Simulation summary

Crystal & Space group & Functional & Result & experimental value \\
\hline
RbGeH3 & P21/m & DFT-r2SCAN & mass per unit volume 2.83 g/cm³; E_hull (compound itself excluded from the hull) -36 meV/atom; cohesive energy 2.52 eV/atom & - \\
Yb₂Ga & Pnma & DFT-r2SCAN & mass per unit volume 8.88 g/cm³; E_hull (compound itself excluded from the hull) -20 meV/atom; cohesive energy 2.78 eV/atom; electronic density of states at the Fermi level N(EF) 1.62 per eV per atom & - \\
WMnSb & F4̄3m & DFT-r2SCAN & mass per unit volume 11.84 g/cm³; E_hull (compound itself excluded from the hull) 413 meV/atom; cohesive energy 4.32 eV/atom & - \\
LuTaC₂ & R3̄m & DFT-r2SCAN & mass per unit volume 12.68 g/cm³; cohesive energy 7.63 eV/atom; electronic density of states at the Fermi level N(EF) 0.133 per eV per atom & - \\
Y₂C₂BrF & C2/m & r2SCAN+rVV10 & mass per unit volume 4.73 g/cm³; E_hull (compound itself excluded from the hull) 32 meV/atom; cohesive energy 6.18 eV/atom; electronic density of states at the Fermi level N(EF) 0.22 per eV per atom & - \\
TeSeO₄ & P2₁ & r2SCAN+rVV10 & mass per unit volume 5.30 g/cm³; E_hull (compound itself excluded from the hull) 29 meV/atom; cohesive energy 3.69 eV/atom & TeSeO4 (Cc): density 4.927 g/cm³ (X-ray diffraction) \\
K₃Pd₆B₂ & R3̄m & DFT-r2SCAN & mass per unit volume 5.80 g/cm³; E_hull (compound itself excluded from the hull) 47 meV/atom; cohesive energy 3.76 eV/atom; electronic density of states at the Fermi level N(EF) 0.25 per eV per atom & - \\
NaIrS & P2₁3 & DFT-r2SCAN & mass per unit volume 7.08 g/cm³; cohesive energy 4.15 eV/atom; electronic density of states at the Fermi level N(EF) 0.218 per eV per atom & - \\
α-GaO(OH) & - & r2SCAN+rVV10 & mass per unit volume 5.26 g/cm³; cohesive energy 4.55 eV/atom & density 5.23 g/cm³ (orthorhombic, 298 K) \\
ThRhSn & P6̄2m & DFT-r2SCAN & mass per unit volume 11.13 g/cm³; E_hull (compound itself excluded from the hull) -113 meV/atom; cohesive energy 5.86 eV/atom; electronic density of states at the Fermi level N(EF) 0.22 per eV per atom & - \\
CdZrBr₆ & P3̄1c & r2SCAN+D4 & mass per unit volume 4.36 g/cm³; E_hull (compound itself excluded from the hull) 8 meV/atom & - \\
BeHSCl & Cc & DFT-r2SCAN & mass per unit volume 1.89 g/cm³ & - \\
Ca(SCN)2 & P21/c & DFT-r2SCAN & mass per unit volume 1.87 g/cm³; E_hull (compound itself excluded from the hull) 222 meV/atom; cohesive energy 5.17 eV/atom & - \\
RbAlSiTe₄ & P4/nbm & r2SCAN+rVV10 & mass per unit volume 4.20 g/cm³; E_hull (compound itself excluded from the hull) 10 meV/atom; cohesive energy 3.37 eV/atom & - \\
AlNbN₂ & P6₃/mmc & DFT-r2SCAN & mass per unit volume 6.50 g/cm³; cohesive energy 6.29 eV/atom & - \\
LiCoO₂ & Fd3̄m & r2SCAN+U & mass per unit volume 5.13 g/cm³; E_hull (compound itself excluded from the hull) -56 meV/atom & LiCoO2 (α-NaFeO2 type, R-3m): density 5.2 g/cm³ (theoretical (fully dense) value) \\
SrSn3Se4 & R3m & r2SCAN+rVV10 & mass per unit volume 5.54 g/cm³; E_hull (compound itself excluded from the hull) 32 meV/atom; cohesive energy 3.82 eV/atom & - \\
RbAlTe₂ & C2/c & DFT-r2SCAN & mass per unit volume 3.87 g/cm³; cohesive energy 3.19 eV/atom & - \\
SrPd5 & P6/mmm & DFT-r2SCAN & mass per unit volume 9.19 g/cm³; electronic density of states at the Fermi level N(EF) 0.86 per eV per atom & density 9.266 g/cm³ (Cu5Ca type) \\
TlInBr2 & Pmma & optB86b-vdW & mass per unit volume 6.10 g/cm³; E_hull (compound itself excluded from the hull) 7 meV/atom & - \\
VNi₂Ir & Pmmn & DFT-r2SCAN & mass per unit volume 12.55 g/cm³; E_hull (compound itself excluded from the hull) 4 meV/atom; cohesive energy 5.60 eV/atom; electronic density of states at the Fermi level N(EF) 0.68 per eV per atom & - \\
Zr₂TiTaP₂ & P4̄m2 & DFT-r2SCAN & mass per unit volume 7.80 g/cm³; cohesive energy 6.29 eV/atom; electronic density of states at the Fermi level N(EF) 0.495 per eV per atom & - \\
MgHgIn & P4mm & DFT-r2SCAN & mass per unit volume 8.34 g/cm³; cohesive energy 1.66 eV/atom; electronic density of states at the Fermi level N(EF) 0.33 per eV per atom & - \\
LiAlSbN₃ & P2₁ & r2SCAN+rVV10 & mass per unit volume 4.49 g/cm³; E_hull (compound itself excluded from the hull) 133 meV/atom; cohesive energy 4.36 eV/atom & - \\
Ta₂NbSe₂ & I4/mmm & vdW-DF3-opt2 & mass per unit volume 10.52 g/cm³; E_hull (compound itself excluded from the hull) 68 meV/atom; electronic density of states at the Fermi level N(EF) 0.37 per eV per atom & - \\
LuCuO₂ & R3̄m & DFT-r2SCAN & mass per unit volume 7.76 g/cm³; E_hull (compound itself excluded from the hull) 29 meV/atom; cohesive energy 6.05 eV/atom & - \\
LiTi₂NbIn₂ & P4/mmm & DFT-r2SCAN & mass per unit volume 6.37 g/cm³; cohesive energy 3.93 eV/atom; electronic density of states at the Fermi level N(EF) 0.742 per eV per atom & - \\
NaIO₃ & Pnma & r2SCAN+rVV10 & mass per unit volume 4.60 g/cm³; E_hull (compound itself excluded from the hull) -95 meV/atom; cohesive energy 3.24 eV/atom & density 4.277 g/cm³ (orthorhombic, 290.65 K) \\
BiTaBr₂F₆ & C2 & r2SCAN+rVV10 & mass per unit volume 5.96 g/cm³; cohesive energy 4.56 eV/atom & - \\
cubic GeTe & Fm3̄m & rev-vdW-DF2 & mass per unit volume 6.21 g/cm³; E_hull (compound itself excluded from the hull) 16 meV/atom & density 5.97 g/cm³ (NaCl type, solid at the melting point) \\
LaCuAl₄Ge₂ & R3̄m & DFT-r2SCAN & mass per unit volume 4.78 g/cm³; E_hull (compound itself excluded from the hull) -21 meV/atom; cohesive energy 4.19 eV/atom; electronic density of states at the Fermi level N(EF) 0.18 per eV per atom & - \\
LaLuO₂I₂ & P4mm & r2SCAN+D4 & mass per unit volume 6.67 g/cm³; E_hull (compound itself excluded from the hull) 39 meV/atom & - \\